| compound | system | method | remark | net number of Mo atoms deposited per unit area per cycle at 200 °C [atoms/nm²] | net number of Mo atoms deposited per unit area per cycle at 400 °C [atoms/nm²] |
|---|---|---|---|---|---|
| thermal ALD of Mo on Mo(110) from Mo(CO)6, then (CH3)2NNH2 | doses: 10 Pa for 2 s then 100 Pa for 10 s, with 5 s purges | a mean-field microkinetic model on rev-vdW-DF2 (worse than guessing on published processes) | this model missed its lab check; the model has no sink for the precursor's carbon, so any that stays limits growth; saturation is unsure, as dense layers rebuild the surface; unlimited, CVD-like growth from an endless supply of gas, with solid C favoured | 3.8 | 13000 |